- zinc-blende ZnS, N_S defect, charge -1, Td symmetry, local vibrational mode: the 2nd highest of 2, mostly of atoms other than the defect's N, in a phonon gap: DFT (r2SCAN) largest single-atom fractional contribution to the mode kinetic energy among the 4 Zn neighbors 1.96 Å away from the N of the defect 0.19, fraction of the mode's kinetic energy on a Zn atom 1.96 Å from the defect's N atom (2nd largest fraction among 4 such atoms) 0.19, 3rd largest fractional contribution to the mode kinetic energy among the 4 Zn neighbors 1.96 Å away from the N of the defect 0.19, 4th highest kinetic energy distribution (KED) fraction among the 4 zinc atoms 1.96 Å from the defect's nitrogen 0.19
- gas-phase protolysis SiH(N(CH3)2)(OH)2 + H2O → Si(N(CH3)2)(OH)3 + H2: transition-state theory with Eckart tunneling on CCSD(T)//ωB97X-D3(BJ) (remark: the same calculation in ωB97M-V missed its lab check on rates) log10 k at 100 °C (high-pressure limit, k in cm³ molecule⁻¹ s⁻¹) -32.9, log10 k at 200 °C (high-pressure limit, k in cm³ molecule⁻¹ s⁻¹) -29.1, log10 k at 300 °C (high-pressure limit, k in cm³ molecule⁻¹ s⁻¹) -26.5, log10 k at 400 °C (high-pressure limit, k in cm³ molecule⁻¹ s⁻¹) -24.7